compound & system & method & workfunction [eV] \\
\hline
Ir$_{8}$V & film with its surfaces parallel to the (110) planes, parent-cubic {100} orientation, with a thickness of about 11 Å & LDA & 5.65 \\